Calculated properties

| Formula | Symmetry | Theory | Remark | Energy of mixing from Zr2GaC and Zr2GaB in the R-3m structure [meV/atom] |
|---|---|---|---|---|
| Zr₈Ga₄B₃C | R3̄m | HISS | doubtful: it includes the strain energy of another functional's geometry | -2.594 |